{"formula": "NaLiGa2Te4", "sg": "I-4", "xc": "PBEsol", "lowest optical phonon at the zone centre (negative if imaginary) [cm⁻¹]": 33.32, "mean electronic relative permittivity": 7.121, "long-wavelength refractive index (mean over directions)": 2.668}
{"formula": "MgYZnGa", "sg": "F-43m", "xc": "PBEsol", "lowest optical phonon at the zone centre (negative if imaginary) [cm⁻¹]": 125.5}
{"formula": "8H-ZnS", "sg": "P63mc", "xc": "r2SCAN", "lowest optical phonon at the zone centre (negative if imaginary) [cm⁻¹]": 33.99, "mean electronic relative permittivity": 5.420, "long-wavelength refractive index (mean over directions)": 2.328, "birefringence (extraordinary less ordinary index)": 0.006, "measured": "ZnS (F-43m): refractive index 2.26 (infrared ATR material); ZnS (wurtzite, P63mc): size of the birefringence 0.02; ZnS (zincblende, F-43m): electronic permittivity 5.35"}
{"formula": "BaSrCaMoO6", "sg": "F-43m", "xc": "r2SCAN", "lowest optical phonon at the zone centre (negative if imaginary) [cm⁻¹]": -152.8, "mean electronic relative permittivity": 4.370, "long-wavelength refractive index (mean over directions)": 2.091, "birefringence (extraordinary less ordinary index)": 0.000}
{"formula": "TlNaAg2Se2", "sg": "P-3m1", "xc": "PET-MAD-S 1.6 (machine-learned potential)", "lowest optical phonon at the zone centre (negative if imaginary) [cm⁻¹]": 11.04}
{"formula": "NbN", "sg": "I41md", "case": "(001) biaxial strain, ε∥ = +2.4%, ε⊥ = 0", "xc": "PBEsol", "lowest optical phonon at the zone centre (negative if imaginary) [cm⁻¹]": 209.8}
{"formula": "In2GaN2As", "sg": "P3m1", "xc": "r2SCAN", "lowest optical phonon at the zone centre (negative if imaginary) [cm⁻¹]": 58.92}
{"formula": "α-PtO2", "sg": "P-3m1", "xc": "PET-MAD-S 1.6+D3(BJ) (machine-learned potential)", "lowest optical phonon at the zone centre (negative if imaginary) [cm⁻¹]": 496.6}
{"formula": "SrHgAsH", "sg": "P3m1", "xc": "MACE-MPA-0+D3(BJ) (machine-learned potential)", "lowest optical phonon at the zone centre (negative if imaginary) [cm⁻¹]": 97.80}
{"formula": "tetragonal Fe2B", "case": "under 8 GPa pressure", "xc": "PBEsol", "lowest optical phonon at the zone centre (negative if imaginary) [cm⁻¹]": 195.0}
{"formula": "ScY2AlN4", "sg": "P2/m", "xc": "MACE-MPA-0 (machine-learned potential)", "lowest optical phonon at the zone centre (negative if imaginary) [cm⁻¹]": -86.01}
{"formula": "BeZn2Te3", "sg": "P3m1", "case": "under 1 GPa pressure", "xc": "HSE06", "lowest optical phonon at the zone centre (negative if imaginary) [cm⁻¹]": 40.89}
{"formula": "MgYFe4", "sg": "F-43m", "xc": "PBEsol", "lowest optical phonon at the zone centre (negative if imaginary) [cm⁻¹]": 165.9}
{"formula": "TiMo2Mn", "sg": "F-43m", "case": "in the WMo2Mn lattice", "xc": "r2SCAN", "lowest optical phonon at the zone centre (negative if imaginary) [cm⁻¹]": 218.5}
{"formula": "NiAu2Zn", "sg": "Fm-3m", "xc": "HISS", "lowest optical phonon at the zone centre (negative if imaginary) [cm⁻¹]": 100.6}
{"formula": "CdHg3ZnS5", "sg": "R3m", "case": "under 1.5 GPa pressure", "xc": "PBEsol", "lowest optical phonon at the zone centre (negative if imaginary) [cm⁻¹]": 18.81}